Simulation summary

BaPtBiO6 (space group P312), neutral Pt interstitial, 27-atom cell, from the pure elements | r2SCAN | energy of formation: -1.6 eV
RuCu8Al3 (space group P3m1, No. 156), neutral Cu vacancy defect (site 6 of 8), 36-atom cell | HSEsol | DOS within ~0.4 eV of E_F: 0.297 states/eV per atom
SrLa4Se5 (space group I4/mmm, No. 139), (0 0 1) surface plane, 15.1 Å film | r²SCAN+D3(BJ) | work function Φ: 2.4 eV
HfMoN (space group P4/nmm, No. 129), substitutional O impurity at the N site, 1 in 8 | HSE06 | substitution energy E_sub: -1.6 eV
In3Al3PAs5 (space group P1, No. 1), neutral In vacancy defect (site 3 of 3), 36-atom cell, from the pure elements | HSE06 (remark: doubtful: it includes the strain energy of another functional's geometry) | energy of formation: 4.4 eV
In3AlAsSb3 (space group Pmm2), Cd substituting for Al, 1 in 4 | r2SCAN | a-axis length: 4.463 Å | lattice parameter b: 8.971 Å | length of lattice vector c: 6.397 Å | mean dopant-site bond length (CN = 4): 2.751 Å | volume change per atom: 0.871 %
Ti4NiGaN2 (space group P-6m2, No. 187) | BEEF-vdW (remark: doubtful: it includes the strain energy of another functional's geometry) | enthalpy of formation: -1.0 eV atom⁻¹
Sr2RuCoSi2 (space group P-4m2, No. 115) | r2SCAN | DOS within ~0.4 eV of E_F: 0.541 states/eV per atom | G_Hill: 30.17 GPa | VRH Young's modulus: 71.14 GPa | C11: 138.4 GPa | C12: 30.13 GPa | C13: 14.53 GPa